DFT results

r2SCAN+rVV10 gives TlSe₂Cl₆ (C2/c, no. 15) an average volume per atom of 30 A^3/atom.